fluorinated (-111) facet of m-HfO2 (θ_F = 18.3 nm⁻²), C atom (bonded to 3 H and C) of intact adsorbed BuSH, coverage 0.76 per nm²
functional: r2SCAN+rVV10
remark: the surface is metastable, as it has a lower form; a bond of the surface opens
C–H bond length: 1.09 Å
length of the C–C bond: 1.52 Å
Δz above the uppermost heavy atom of the adsorbate-free surface: 2.4 Å